H adatom on clean W(110), adsorbate surface density 0.88 × 10¹⁸ m⁻²
functional: rev-vdW-DF2
shortest bond length between an H atom of the adsorbate and an W atom of the surface: 1.92 Å